DFT results

Cs2CeAg2Te4 [C2/m] was studied in r²SCAN+rVV10, where its V/N equals 35.2 A^3/atom.